{"formula": "cubic Ga2Pb", "sg": "#227", "xc": "PBE", "density [g/cm³]": 8.183, "mean distance to the nearest neighbour [Å]": 3.087, "lattice constant a [Å]": 8.256, "mean distance from the Ga site to its 6 nearest neighbours [Å]": 2.919}